{"compound": "2×1-reconstructed Ge(100) with both atoms of each dimer terminated by one H apiece", "system": "reaction Ge-H* + AsH3 → Ge-AsH2* + H2, 1.28 nm² of surface per supercell", "method": "r²SCAN+rVV10", "H-H separation at the saddle point (bond formed in the reaction) [angstrom]": 0.89, "dTS(As–Ge) of the bond formed in the reaction [angstrom]": 3.04, "dTS(Ge–H) of the bond cleaved in the reaction [angstrom]": 1.94, "dTS(As–H) of the bond cleaved in the reaction [angstrom]": 1.90, "lower bound on the saddle-point imaginary frequency [1/cm]": 691, "zero-point correction to the TS energy referenced to the separated reactants [eV]": -0.03}
{"compound": "amorphous HfO2 with 6.7 OH per nm²", "system": "reaction O-H* + Si3H8 → O-SiH(SiH3)2* + H2, 1.19 nm² cell", "method": "r²SCAN+rVV10", "remark": "one patch of a glass that a learned potential made", "H-H separation at the saddle point (bond formed in the reaction) [angstrom]": 1.36, "dTS(Si–O) of the bond formed in the reaction [angstrom]": 1.71, "dTS(O–H) of the bond cleaved in the reaction [angstrom]": 1.04, "dTS(Si–H) of the bond cleaved in the reaction [angstrom]": 2.48, "lower bound on the saddle-point imaginary frequency [1/cm]": 84, "zero-point correction to the TS energy referenced to the separated reactants [eV]": -0.01}
{"compound": "2×1 reconstruction of the Si0.5Ge0.5 (100) surface terminated with one hydrogen per dimerized atom", "system": "reaction Si-H* + Si3H8 → Si-SiH(SiH3)2* + H2, 1.22 nm² of surface per supercell", "method": "r²SCAN+rVV10", "remark": "one random arrangement of the alloy", "H-H separation at the saddle point (bond formed in the reaction) [angstrom]": 0.80, "Si-Si separation at the saddle point (bond formed in the reaction) [angstrom]": 3.80, "shorter of the two scissile silicon–hydrogen bond distances at the transition state [angstrom]": 2.14, "silicon–hydrogen distance in the transition state for the longer of the two such bonds broken in the reaction [angstrom]": 2.36, "lower bound on the saddle-point imaginary frequency [1/cm]": 264}